First-principles data

At the DD-PBE0 on HSE06 geometries level, the In_Hf defect in ferroelectric orthorhombic HfO2 (charge 0, spin 1/2, about C1 symmetry, nucleus: O with 3 Hf at 2.10 to 2.22 Å and 1 O at 2.32 Å, 2.32 Å from the atom with the most spin) (remark: a lower, rearranged state exists; the electron may be partly the host's own) shows a ¹⁷O A_iso of -47.5 MHz, a ¹⁷O dipolar hyperfine coupling T (A∥ = a_iso + 2T) of -65.2 MHz, a ¹⁷O CQ of -5.78 MHz and a local spin population from Voronoi analysis of 0.403 electrons.